Computed values

1. FrCsMn2Br6 in P-6m2: r2SCAN (remark: not the ground state) VRH shear modulus G 6.65 GPa, E_Hill 17.34 GPa, highest zone-center phonon frequency of the computed cell 221.9 cm-1, maximum local spin moment 4.601 μB, orbital magnetic moment μL of the most magnetic species 0.013 μB, energy of mixing ΔE_mix (reference states: FrMnBr3 and CsMnBr3, both in space group P63/mmc) 0.308 meV atom⁻¹
2. Ba2CoSi2O7 in C2/c: PBEsol+DMFT maximum PM-phase persistent d-shell moment 2.875 μB, highest instantaneous on-site magnetic moment of the d electrons 2.897 μB
3. CaPS3, sheet: PBEsol+D3 computed widest DOS gap near the Fermi level EF 2.725 eV, computed E_gap (HOMO-LUMO) 2.725 eV
4. MoMnGaC in P63mc, neutral Mo(Ga), 32-atom simulation cell: LDA density of states N(E) averaged over approximately EF ± 0.4 eV 0.598 states/eV per atom, spin polarization around the Fermi energy -11.44 %, total spin moment per cell 16.61 μB, maximum local spin moment 2.334 μB